First-principles data

Within HSE06 ΔSCF on r²SCAN+rVV10 geometries, an N atom (in C9H24HfN3O3; bonded to 2 C and Hf; one of 3 alike) of the adsorbed product of the step O-Hf(NEtMe)3* + O3 → O-Hf(NEtMe)2(NMeCHMe-OOOH)* (earlier: Hf(NEtMe)4 binds at O-H and loses NEtMe as HNEtMe) on (101)-oriented α-cristobalite SiO2 with a single-silanol surface concentration of 4.9 × 10¹⁴ cm⁻² (coverage 0.61 per nm²) (remark: not checked against measurements; the product may have lower forms) is found to have a N 1s BE shift with respect to N attached to 2 C and one Hf in gas-phase tetrakis(ethylmethylamino)hafnium of 0.11 eV.